DFT (r2SCAN) gives carbon substituting for nitrogen (C_N) (next to 6 In) in YIn3N4 [No. 221] (C doping level: 12.5%) a lattice constant a of 4.751 Å, a mean distance from the doped site to its 6 nearest neighbours of 2.369 Å and a change in volume per atom of 1.224 %.